1. Sr2BiCl (R-3m): PET-OMat-S (machine-learned potential) bulk modulus 20 GPa
2. PbCd$_{4}$Se$_{5}$ (Imm2, #44), +5.4% shear strain between [100] and [010]: HSE06 hybrid DFT calculated band gap 1.9 eV
3. ZrSn$_{2}$Te$_{6}$ (C2/m, #12): r2SCAN+D3(BJ) (remark: doubtful: it relaxed to a cell whose proportions differ from the given one's by over 8%) volume 32 Å³/atom
4. HP1-silicon disulfide, at 2 GPa: HSE06+D3 lowest optical phonon at the zone centre (negative if imaginary) 87.64 cm⁻¹
5. Zn$_{2}$Y$_{2}$Cu$_{2}$As$_{3}$P (Cm, #8), +2% biaxial strain in the (001) plane: PET-OMAD-S (machine-learned potential) energy relative to the unstrained cell 4.757 meV/atom, mean in-plane stress, positive in tension 2.183 GPa
6. NaLiTe (P-62m): DFT-LDA calculated smallest direct gap 2.160 eV
7. BeZn$_{3}$Se$_{2}$STe (Cm, #8): r2SCAN meta-GGA lowest optical phonon at the zone centre (negative if imaginary) 72.95 cm⁻¹
8. CuSiSbS (R3m, #160): RPA@r2SCAN formation energy -0.3 eV/atom
9. TiNbCN (Pmm2): r2SCAN+SOC volume 11 Å³/atom
10. HfZrS2Te2 (P-3m1), +1.5% biaxial strain in the (0001) plane, other dimensions held: r2SCAN+rVV10 (remark: without LO-TO splitting) highest zone-center phonon 302 cm-1
11. Sc$_{2}$Zn$_{2}$AsSbO$_{2}$ (P4mm, #99): r2SCAN meta-GGA volume 17 Å³/atom
12. Li6TePo2 (Immm): r2SCAN+D3(BJ)-ATM (remark: doubtful) electron effective mass 0.35 m_e